According to LAK on r2SCAN geometries, an O atom (bonded to 3 Ga and 1 Zn; 2.50 Å from the defect) at an O vacancy holding one H (charge -1; as H on metal; the missing O was bonded to 2 Ga; nearest metals Ga at 1.9 Å, Ga at 2.3 Å, Zn at 2.6 Å, Ga at 2.9 Å and Zn at 3.0 Å) in amorphous multicomponent oxide with In, Ga and Zn cations in a mole ratio of 1:4:1 (remark: such values missed their lab check; a learned potential made the glass; metals trap two of the electrons, and in HSE06 such forms are almost never as stable as charge +1) has a NQCC C_Q for ¹⁷O of 1.94 MHz.

According to HSE06 on r2SCAN geometries, an O atom (of a hydroxyl; neighbours Ga at 1.95 Å (which has 4 O), In at 2.20 Å (5 O), In at 2.35 Å (6 O); H at 0.990 Å; 0.99 Å from the defect) at interstitial H (charge +1; as a hydroxyl; nearest metals Ga at 2.4 Å, In at 2.5 Å, In at 2.8 Å, In at 2.9 Å and In at 3.0 Å) in amorphous multicomponent oxide with In, Ga and Zn cations in a mole ratio of 3:2:1 (remark: such values missed their lab check; a learned potential made the glass; the sign means little, as η is near 1) has a NQCC C_Q for ¹⁷O of -4.61 MHz and an EFG tensor asymmetry of 0.91.

According to LAK on r2SCAN geometries, an O atom (bonded to 1 In, 1 Ga and 1 Zn; 3.92 Å from the defect) at interstitial H (charge +1; as a hydroxyl; nearest metals Ga at 2.4 Å, Ga at 2.8 Å, Ga at 2.8 Å, Zn at 2.8 Å and Ga at 2.9 Å) in amorphous multicomponent oxide with In, Ga and Zn cations in a mole ratio of 1:2:1 (remark: such values missed their lab check; a learned potential made the glass; includes a lasting rearrangement of the glass) has a NQCC C_Q for ¹⁷O of 4.22 MHz.

According to r²SCAN, an O atom (bonded to 1 In, 1 Ga and 1 Zn; 3.52 Å from the defect) at an O vacancy with one H 2.3 Å away (charge -1; as H on metal; the missing O was bonded to 2 In and 1 Ga; the metals nearest to the vacant site are Ga at 1.4 Å, In at 1.8 Å, In at 2.2 Å, Ga at 3.3 Å and Zn at 3.5 Å) in amorphous InGaZnO4 (cooled at 3 K/ps) (remark: such values missed their lab check; a learned potential made the glass; metals trap two of the electrons, and in HSE06 such forms are almost never as stable as charge +1) has a NQCC C_Q for ¹⁷O of 3.79 MHz and an EFG tensor asymmetry of 0.66.

At the LAK on r2SCAN geometries level, an O atom (bonded to 1 Ga and 2 Zn; 3.02 Å from the defect) at an O vacancy holding two H (charge +2; as one H on metal and a hydroxyl; the missing O was bonded to 1 Ga and 3 Zn; nearest metals Ga at 1.8 Å, Zn at 1.9 Å, Zn at 2.5 Å, Ga at 3.2 Å and Zn at 3.2 Å) in amorphous gallium-zinc oxide (1:5 Ga:Zn) (remark: such values missed their lab check; a learned potential made the glass) shows a NQCC C_Q for ¹⁷O of 5.10 MHz.

At the LAK on r2SCAN geometries level, an O atom (bonded to 2 Ga and 2 Zn; 3.50 Å from the defect) at interstitial H (charge +1; as a hydroxyl; nearest metals Zn at 2.2 Å, Zn at 2.4 Å, In at 2.6 Å, Zn at 2.6 Å and Ga at 2.9 Å) in amorphous In-Ga-Zn oxide (In:Ga:Zn = 1:3:2) (remark: such values missed their lab check; a learned potential made the glass) shows a NQCC C_Q for ¹⁷O of -2.03 MHz.

At the HSE06 on r2SCAN geometries level, an O atom (bonded to 1 Ga and 3 Zn; 3.30 Å from the defect) at an O vacancy holding one H (charge -1; as H on metal; the missing O was bonded to 1 Ga and 2 Zn; nearest metals Zn at 1.5 Å, Zn at 2.1 Å, Ga at 2.7 Å, Ga at 2.9 Å and Ga at 3.4 Å) in amorphous Ga-Zn oxide (Ga:Zn = 1:1) (remark: such values missed their lab check; a learned potential made the glass; metals trap two of the electrons) shows a NQCC C_Q for ¹⁷O of -3.52 MHz.

According to r2SCAN with semicore states, an O atom (bonded to 1 Ga and 3 Zn at 1.87 to 2.18 Å) in amorphous multicomponent oxide with In, Ga and Zn cations in a mole ratio of 2:1:2 (defect-free, melt-quenched sample 7) (remark: such values missed their lab check; a learned potential made the glass) has a NQCC C_Q for ¹⁷O of 3.40 MHz.

At the LAK on r2SCAN geometries level, an O atom (bonded to 4 In; 3.77 Å from the defect) at interstitial H (charge +1; as a hydroxyl; nearest metals Ga at 2.4 Å, Zn at 2.4 Å, Zn at 2.7 Å, In at 3.0 Å and In at 3.2 Å) in amorphous multicomponent oxide with In, Ga and Zn cations in a mole ratio of 3:1:1 (remark: such values missed their lab check; a learned potential made the glass) shows a NQCC C_Q for ¹⁷O of 1.16 MHz.

At the LAK on r2SCAN geometries level, an O atom (bonded to 3 Ga; 3.47 Å from the defect) at interstitial H (charge -1; as H on metal; nearest metals In at 1.8 Å, In at 2.0 Å, Ga at 2.8 Å, Ga at 2.8 Å and In at 3.2 Å) in amorphous indium-gallium oxide (1:5 In:Ga) (remark: such values missed their lab check; a learned potential made the glass; usually not the lowest form at this charge; includes a lasting rearrangement of the glass) shows a NQCC C_Q for ¹⁷O of 5.88 MHz.

According to LAK on r2SCAN geometries, an O atom (bonded to 2 Ga and 2 Zn at 1.84 to 2.11 Å) in amorphous gallium-zinc oxide (1:2 Ga:Zn) (defect-free, melt-quenched sample 5) (remark: such values missed their lab check; a learned potential made the glass) has a NQCC C_Q for ¹⁷O of 1.80 MHz.

At the LAK on r2SCAN geometries level, an O atom (neighbours In at 2.11 Å (which has 5 O), In at 2.12 Å (6 O), In at 2.29 Å (5 O), In at 2.57 Å (6 O); 2.57 Å from the defect) at an O vacancy (charge 0; the missing O was bonded to 3 In; nearest metals In at 1.6 Å, In at 1.9 Å, In at 2.3 Å, In at 3.3 Å and In at 3.5 Å) in amorphous indium-gallium oxide (2:1 In:Ga) (remark: such values missed their lab check; a learned potential made the glass) shows a NQCC C_Q for ¹⁷O of -3.18 MHz and an EFG tensor asymmetry of 0.52.